DFT results

PBEsol on r²SCAN+rVV10 geometries gives Ca-substituted perovskite SrTiO3 (4 Ca on Sr sites per 8 formula units) (one quasi-random cell, (001) film at -3% biaxial strain, space group P42mc, pseudocubic axes a ≤ b) (remark: not checked against measurements; for one orientation of the dopants) a mean Born dynamical charge of titanium in the a direction of 6.53 e, a bb component of the Born effective charge tensor averaged over Ti sites of 6.53 e, a mean cc component of the Born effective charge tensor of Ti of 4.74 e, a mean Born dynamical charge of oxygen in the a direction of -3.01 e, a bb component of the Born effective charge tensor averaged over O sites of -3.01 e and a mean cc component of the Born effective charge tensor of O of -2.48 e.

PBEsol on r²SCAN+rVV10 geometries predicts that anatase TiO2 with 2 Y for Ti and 1 O vacancy in 8 formula units (lowest arrangement found, stress-free, space group P1, the ideal anatase cell's axes a ≤ b) (remark: not checked against measurements; the anatase cell is probably only metastable; the anatase cell is partly reconstructed) has a mean Born dynamical charge of titanium in the a direction of 5.11 e, a bb component of the Born effective charge tensor averaged over Ti sites of 4.91 e, a mean cc component of the Born effective charge tensor of Ti of 5.10 e, a mean Born dynamical charge of yttrium in the a direction of 4.27 e, a bb component of the Born effective charge tensor averaged over Y sites of 3.84 e and a mean cc component of the Born effective charge tensor of Y of 4.35 e.

PBEsol on r²SCAN+rVV10 geometries predicts that a TiO2/ZrO2 superlattice (rutile phase, (100) stacking) (2 and 2 cation planes in turn, stress-free, space group Pc, the ideal rutile cell's axes) (remark: not checked against measurements) has a mean Born dynamical charge of titanium in the a direction of 5.29 e, a bb component of the Born effective charge tensor averaged over Ti sites of 5.96 e, a mean cc component of the Born effective charge tensor of Ti of 5.99 e, a mean Born dynamical charge of zirconium in the a direction of 6.27 e, a bb component of the Born effective charge tensor averaged over Zr sites of 5.71 e and a mean cc component of the Born effective charge tensor of Zr of 6.49 e.

PBEsol on r²SCAN+rVV10 geometries gives a (001) superlattice of rutile TiO2 and SiO2 (5 and 1 cation planes in turn, stress-free, space group C2/m, the ideal rutile cell's axes a ≤ b) (remark: not checked against measurements) a mean Born dynamical charge of titanium in the a direction of 5.83 e, a bb component of the Born effective charge tensor averaged over Ti sites of 5.83 e, a mean cc component of the Born effective charge tensor of Ti of 7.09 e, a mean Born dynamical charge of silicon in the a direction of 4.68 e, a bb component of the Born effective charge tensor averaged over Si sites of 4.68 e and a mean cc component of the Born effective charge tensor of Si of 5.39 e.

PBEsol on r²SCAN+rVV10 geometries gives anatase TiO2 with 2 Dy for Ti and 1 O vacancy in 8 formula units (lowest arrangement found, stress-free, space group P1, the ideal anatase cell's axes a ≤ b) (remark: not checked against measurements; the anatase cell is probably only metastable; the anatase cell is partly reconstructed) a mean Born dynamical charge of titanium in the a direction of 5.10 e, a bb component of the Born effective charge tensor averaged over Ti sites of 4.90 e, a mean cc component of the Born effective charge tensor of Ti of 5.10 e, a mean Born dynamical charge of dysprosium in the a direction of 4.29 e, a bb component of the Born effective charge tensor averaged over Dy sites of 3.86 e and a mean cc component of the Born effective charge tensor of Dy of 4.38 e.

PBEsol on r²SCAN+rVV10 geometries gives a TiO2/ZrO2 superlattice (rutile phase, (001) stacking) (5 and 1 cation planes in turn, stress-free, space group Cmcm, the ideal rutile cell's axes a ≤ b) (remark: not checked against measurements; the rutile cell can't hold a distortion that may lower it) a mean Born dynamical charge of titanium in the a direction of 5.99 e, a bb component of the Born effective charge tensor averaged over Ti sites of 5.99 e, a mean cc component of the Born effective charge tensor of Ti of 7.22 e, a mean Born dynamical charge of zirconium in the a direction of 5.91 e, a bb component of the Born effective charge tensor averaged over Zr sites of 5.91 e and a mean cc component of the Born effective charge tensor of Zr of 7.48 e.

PBEsol on r²SCAN+rVV10 geometries gives rutile-type TiO2 ((101) film clamped to the lattice of MoO2, space group P1, the ideal rutile cell's axes) (remark: not checked against measurements) a mean Born dynamical charge of titanium in the a direction of 5.22 e, a bb component of the Born effective charge tensor averaged over Ti sites of 5.54 e, a mean cc component of the Born effective charge tensor of Ti of 7.42 e, a mean Born dynamical charge of oxygen in the a direction of -2.61 e, a bb component of the Born effective charge tensor averaged over O sites of -2.77 e and a mean cc component of the Born effective charge tensor of O of -3.71 e.

PBEsol on r²SCAN+rVV10 geometries predicts that Ca-doped anatase TiO2 with 1 Ca substituting for Ti and 1 oxygen vacancy per 16 formula units (lowest arrangement found, stress-free, space group Pm, the ideal anatase cell's axes a ≤ b) (remark: not checked against measurements; functionals give different space groups) has a mean Born dynamical charge of titanium in the a direction of 6.04 e, a bb component of the Born effective charge tensor averaged over Ti sites of 6.32 e, a mean cc component of the Born effective charge tensor of Ti of 5.55 e, a mean Born dynamical charge of calcium in the a direction of 2.12 e, a bb component of the Born effective charge tensor averaged over Ca sites of 2.98 e and a mean cc component of the Born effective charge tensor of Ca of 2.68 e.

PBEsol on r²SCAN+rVV10 geometries predicts that a rutile cell of 8 TiO2 formula units with substitution of 1 Zn for Ti and 2 F for O (lowest arrangement found, stress-free, space group C2/m, the ideal rutile cell's axes a ≤ b) (remark: not checked against measurements) has a mean Born dynamical charge of titanium in the a direction of 5.67 e, a bb component of the Born effective charge tensor averaged over Ti sites of 5.67 e, a mean cc component of the Born effective charge tensor of Ti of 7.02 e, a mean Born dynamical charge of zinc in the a direction of 2.65 e, a bb component of the Born effective charge tensor averaged over Zn sites of 2.65 e and a mean cc component of the Born effective charge tensor of Zn of 2.78 e.

PBEsol on r²SCAN+rVV10 geometries gives a (100) superlattice of rutile TiO2 and SiO2 (7 and 1 cation planes in turn, stress-free, space group P2/m, the ideal rutile cell's axes) (remark: not checked against measurements) a mean Born dynamical charge of titanium in the a direction of 5.70 e, a bb component of the Born effective charge tensor averaged over Ti sites of 5.76 e, a mean cc component of the Born effective charge tensor of Ti of 7.63 e, a mean Born dynamical charge of silicon in the a direction of 6.28 e, a bb component of the Born effective charge tensor averaged over Si sites of 5.31 e and a mean cc component of the Born effective charge tensor of Si of 4.27 e.

PBEsol on r²SCAN+rVV10 geometries predicts that perovskite SrTiO3 with 2 Sn for Ti in 8 formula units (one quasi-random cell, stress-free, space group Cmc21, pseudocubic axes a ≤ b ≤ c) (remark: not checked against measurements; its symmetry isn't settled) has a mean Born dynamical charge of titanium in the a direction of 6.57 e, a bb component of the Born effective charge tensor averaged over Ti sites of 6.61 e, a mean cc component of the Born effective charge tensor of Ti of 6.61 e, a mean Born dynamical charge of oxygen in the a direction of -2.84 e, a bb component of the Born effective charge tensor averaged over O sites of -2.93 e and a mean cc component of the Born effective charge tensor of O of -2.93 e.

PBEsol on r²SCAN+rVV10 geometries predicts that rutile-phase TiO2 containing 1 In and 1 Ta in place of Ti atoms per 8 formula units (lowest arrangement found, stress-free, space group P1, the ideal rutile cell's axes a ≤ b) (remark: not checked against measurements; functionals give different space groups) has a mean Born dynamical charge of titanium in the a direction of 5.96 e, a bb component of the Born effective charge tensor averaged over Ti sites of 5.97 e, a mean cc component of the Born effective charge tensor of Ti of 7.08 e, a mean Born dynamical charge of indium in the a direction of 3.75 e, a bb component of the Born effective charge tensor averaged over In sites of 3.74 e and a mean cc component of the Born effective charge tensor of In of 4.33 e.

PBEsol on r²SCAN+rVV10 geometries predicts that rutile TiO2 with 4 Al for Ti and 2 O vacancies in 8 formula units (lowest arrangement found, stress-free, space group P1, the ideal rutile cell's axes a ≤ b) (remark: not checked against measurements; the rutile cell is probably only metastable) has a mean Born dynamical charge of titanium in the a direction of 5.15 e, a bb component of the Born effective charge tensor averaged over Ti sites of 5.18 e, a mean cc component of the Born effective charge tensor of Ti of 5.70 e, a mean Born dynamical charge of aluminum in the a direction of 3.04 e, a bb component of the Born effective charge tensor averaged over Al sites of 3.09 e and a mean cc component of the Born effective charge tensor of Al of 3.34 e.

PBEsol on r²SCAN+rVV10 geometries gives perovskite SrTiO3 with 2 Sr replaced by La and 2 Ti by Sc in a supercell of 8 formula units (one quasi-random cell, stress-free, space group Cc, pseudocubic axes a ≤ b ≤ c) (remark: not checked against measurements) a mean Born dynamical charge of titanium in the a direction of 6.34 e, a bb component of the Born effective charge tensor averaged over Ti sites of 6.34 e, a mean cc component of the Born effective charge tensor of Ti of 6.41 e, a mean Born dynamical charge of scandium in the a direction of 4.74 e, a bb component of the Born effective charge tensor averaged over Sc sites of 4.74 e and a mean cc component of the Born effective charge tensor of Sc of 4.36 e.

PBEsol on r²SCAN+rVV10 geometries gives anatase TiO2 with 1 In for Ti and 1 P for Ti in 8 formula units (lowest arrangement found, stress-free, space group Cm, the ideal anatase cell's axes a ≤ b) (remark: not checked against measurements) a mean Born dynamical charge of titanium in the a direction of 6.84 e, a bb component of the Born effective charge tensor averaged over Ti sites of 5.90 e, a mean cc component of the Born effective charge tensor of Ti of 4.82 e, a mean Born dynamical charge of indium in the a direction of 3.36 e, a bb component of the Born effective charge tensor averaged over In sites of 3.32 e and a mean cc component of the Born effective charge tensor of In of 4.08 e.